Simulation summary

formula & symmetry & system & theory & remark & result \\
\hline
ordered Ta$_{0.5}$Nb$_{0.5}$C & P$\bar{3}$m1 & - & PBEsol & - & elastic constant C13 187.4 GPa; elastic constant C33 663.8 GPa; elastic constant C44 141.6 GPa; Poisson's ratio (Hill average) 0.262; longitudinal speed of sound in a polycrystal 7.053 km/s; transverse speed of sound in a polycrystal 4.004 km/s \\
Si4 V1 W1 & P4/mmm & - & PET-OMAD-S (machine-learned potential) & without LO-TO splitting & highest zone-center phonon 422 cm-1 \\
RuC2 & Pmmn & on the lattice of RuB2 & PBEsol & - & mean distance to the nearest neighbour 1.732 Å; mean distance from the C site to its 3 nearest neighbours 1.594 Å \\
hexagonal La$_{2}$O$_{3}$ & - & +0.5% [11$\bar{2}$0] uniaxial strain & PET-MAD-S 1.6 (machine-learned potential) & - & energy relative to the unstrained cell 0.040 meV/atom; uniaxial stress, positive in tension 0.228 GPa \\